{"compound": "Zr3Mo3Si2", "space_group": "R32, no. 155", "system": "(0001)-plane biaxial strain: -1%", "method": "DFT (PBEsol)", "calculated band gap [eV]": 0.00}
{"compound": "CsCl-type RhIn", "space_group": "Pm-3m, no. 221", "method": "PBEsol+SOC", "calculated band gap [eV]": 0.00}
{"compound": "Pb2GeSiO8", "space_group": "Cmm2, no. 35", "method": "DFT (LDA)", "calculated band gap [eV]": 0.00}
{"compound": "InGaAsSb", "space_group": "R3m, no. 160", "method": "WC", "calculated band gap [eV]": 0.00}
{"compound": "AlGa", "space_group": "P4/mmm", "system": "at 6 GPa", "method": "DFT (PBE)", "calculated band gap [eV]": 0.00}
{"compound": "Cs3KAg2Sb2", "space_group": "Pm, no. 6", "system": "(001)-plane biaxial strain: -1.5%", "method": "PBE+D3", "calculated band gap [eV]": 1.11}
{"compound": "SnSi2", "space_group": "P-3m1, no. 164", "method": "B3PW91", "calculated band gap [eV]": 0.89}
{"compound": "ScYAl2N4", "space_group": "P4/mmm, no. 123", "method": "DFT (LDA)", "calculated band gap [eV]": 0.32}